Calculated properties

Q: What does PBE+D3(BJ) give for WMo3SeTe7 [Pm]?
A: The density of states N(E) averaged over approximately EF ± 0.4 eV is 0.343 states/eV per atom.

Task: estimate the GGA-PBE result for a neutral vacancy on the hafnium sublattice in TaHfSi [Pnma, orthorhombic] (24-atom cell).
Answer: density of states N(E) averaged over approximately EF ± 0.4 eV 0.607 states/eV per atom

Task: estimate the GGA-PBEsol result for Al5BaO9 [P6_3/mmc, hexagonal] (remark: doubtful).
Answer: density of states N(E) averaged over approximately EF ± 0.4 eV 0.365 states/eV per atom

Task: estimate the GGA-PBE result for rock-salt hafnium(III) nitride [Fm-3m, cubic].
Answer: density of states N(E) averaged over approximately EF ± 0.4 eV 0.288 states/eV per atom

Task: estimate the GGA-PBEsol result for Al2Mg [Fd-3m, cubic].
Answer: density of states N(E) averaged over approximately EF ± 0.4 eV 0.404 states/eV per atom

Task: estimate the r²SCAN result for neutral antisite carbon on the silicon sublattice in Si4Ge3C [P-43m, cubic] (32-atom cell).
Answer: density of states N(E) averaged over approximately EF ± 0.4 eV 0.082 states/eV per atom

Task: estimate the r²SCAN result for substitutional sulfur on the nitrogen site (site 2 of 5) in ordered Ta0.6Nb0.4N [Amm2, orthorhombic] (20% S).
Answer: density of states N(E) averaged over approximately EF ± 0.4 eV 0.218 states/eV per atom

Task: estimate the r²SCAN result for RuHfSr2O6 [I4/m, tetragonal].
Answer: density of states N(E) averaged over approximately EF ± 0.4 eV 0.231 states/eV per atom, spin polarization around the Fermi energy -99.05 % and largest on-site spin moment 1.441 μB

Q: What does GGA-PBE give for a neutral Si vacancy (site 5 of 5) in Si5C3Ge2 [Cm] (30-atom cell) (remark: doubtful: the average over energy may be far from the value at the Fermi level itself, and can even change the other way)?
A: The density of states N(E) averaged over approximately EF ± 0.4 eV is 0.140 states/eV per atom.

Q: What does vdW-DF2 give for a neutral boron interstitial defect in ordered Ta0.5Nb0.5N [P-6m2, hexagonal] (36-atom cell) (remark: doubtful)?
A: The density of states N(E) averaged over approximately EF ± 0.4 eV is 0.196 states/eV per atom.

Task: estimate the GGA-PBE result for FePtNi6 [P4/mmm].
Answer: density of states N(E) averaged over approximately EF ± 0.4 eV 1.202 states/eV per atom, spin polarization around the Fermi energy -53.32 % and largest on-site spin moment 2.882 μB

Task: estimate the PBE+D2 result for Co4MoV [C2/m, monoclinic].
Answer: density of states N(E) averaged over approximately EF ± 0.4 eV 1.295 states/eV per atom, spin polarization around the Fermi energy -37.80 % and largest on-site spin moment 1.066 μB

Task: estimate the PBE+D3(BJ) result for substitutional platinum on the tin site in SnNbTe4 [P2/m, monoclinic] (1 in 4).
Answer: density of states N(E) averaged over approximately EF ± 0.4 eV 0.472 states/eV per atom

Task: estimate the r2SCAN+D3(BJ) result for neutral antisite sulfur on the selenium sublattice (site 1 of 2) in ordered HfS0.5SeTe0.5 [P3m1, trigonal] (24-atom cell) (remark: doubtful).
Answer: density of states N(E) averaged over approximately EF ± 0.4 eV 0.117 states/eV per atom

Q: What does r²SCAN give for a neutral vacancy on the nitrogen sublattice (site 4 of 4) in Ti4Zr3N7 [C2/m, monoclinic] (42-atom cell)?
A: The density of states N(E) averaged over approximately EF ± 0.4 eV is 0.411 states/eV per atom.

Q: What does AM05 give for TaMo2WN4 [P-6m2, hexagonal]?
A: The density of states N(E) averaged over approximately EF ± 0.4 eV is 0.342 states/eV per atom.

Task: estimate the TPSS result for neutral antisite lithium on the silver sublattice in Cd4AgAuLi2 [R3m, rhombohedral] (32-atom cell).
Answer: density of states N(E) averaged over approximately EF ± 0.4 eV 0.313 states/eV per atom

Task: estimate the DFT-LDA result for substitutional carbon on the nitrogen site (next to 1 Nb and 5 Ti) in NbTi3N4 [Cmmm, orthorhombic] (25% C).
Answer: density of states N(E) averaged over approximately EF ± 0.4 eV 0.370 states/eV per atom

Q: What does r2SCAN+D3(BJ) give for ordered In3Te3.5Se0.5 [R3m, rhombohedral] (far pair) (remark: doubtful)?
A: The density of states N(E) averaged over approximately EF ± 0.4 eV is 0.218 states/eV per atom.

Task: estimate the r2SCAN+D3(BJ) result for a neutral S-on-Se antisite (site 1 of 2) in Nb2S3Se [P3m1] (36-atom cell) (remark: doubtful).
Answer: density of states N(E) averaged over approximately EF ± 0.4 eV 0.668 states/eV per atom

Q: What does GGA-PBEsol give for substitutional aluminum on the lithium site (site 6 of 6) in Tl5CdLi6 [P3m1, trigonal] (16.7% Al)?
A: The density of states N(E) averaged over approximately EF ± 0.4 eV is 0.328 states/eV per atom.

Task: estimate the revPBE result for Zn2SrAsSb [P3m1, trigonal].
Answer: density of states N(E) averaged over approximately EF ± 0.4 eV 0.048 states/eV per atom

Task: estimate the r²SCAN result for Mg2PtSi [P63/mmc].
Answer: density of states N(E) averaged over approximately EF ± 0.4 eV 0.212 states/eV per atom

Task: estimate the GGA-PBEsol result for substitutional ruthenium on the cobalt site in CuPtCo [P3m1, trigonal] (11.1% Ru).
Answer: density of states N(E) averaged over approximately EF ± 0.4 eV 1.016 states/eV per atom, spin polarization around the Fermi energy -50.40 %, net spin magnetization integrated over the cell 16.42 μB and largest on-site spin moment 1.763 μB